Ag2FBr [Amm2], pressure: 4 GPa; optB88-vdW; electronic density of states near the Fermi level (within about 0.2 eV): 0.041 states/eV per atom
rutile VO2 [P42/mnm]; LDA+U (remark: doubtful: it includes the strain energy of another functional's geometry); ΔE relative to I4/m: -83.86 meV/atom
CaBe2CS [P3m1]; PBEsol+D3(BJ) (remark: doubtful); minimum optical phonon frequency ω_min at the Γ point (imaginary modes negative): 194.3 cm-1
PbSi2CGe2 [P3m1]; PBE; formation enthalpy: 0.40 eV/atom
4H-copper [P6_3/mmc], ε_[11-20] = +1%, uniaxial; PBEsol; calculated band gap Eg: 0.00 eV; vs lab value: unstrained Cu (phase not stated): band gap = 0 eV (a metal, no gap)
WMoSe2Te2 [P-6m2]; revPBE (remark: doubtful: it includes the strain energy of another functional's geometry); formation enthalpy: -0.27 eV/atom
β-IrTi [Pm-3m]; LDA (VWN) (remark: doubtful); mean Fermi velocity ⟨vF⟩: 2.857 10⁵ m/s
AsTaO4 [Cmmm]; PBE; average electron effective mass: 0.39 m₀